{"compound": "rhombohedral Cu₂SnCl₆", "space_group": "R3, No. 146", "system": "isolated sheet, 4 layers", "method": "r2SCAN+D3(BJ)", "hole eff. mass (directional harmonic avg.) [m₀]": 1.755}
{"compound": "monoclinic Cu₂CdGeS₃Se(010) slab", "space_group": "Cm, No. 8", "system": "7.8 Å film", "method": "LDA", "ionization potential (IP) [eV]": 5.69}
{"compound": "trigonal RbInMo₂O₈", "space_group": "P-3m1, No. 164", "system": "fluorine-on-oxygen substitution (F_O) (1-fold site), 1 in 24", "method": "PBEsol", "ΔE_sub [eV]": 0.52}
{"compound": "Fe2P", "space_group": "Pnma", "system": "(100) surface, 11.0 Å film", "method": "PBEsol+DMFT", "maximum long-time d-shell magnetic moment in the paramagnetic phase [μ_B]": 1.730, "highest instantaneous on-site magnetic moment of the d electrons [μ_B]": 2.281, "mass enhancement factor": 2.886}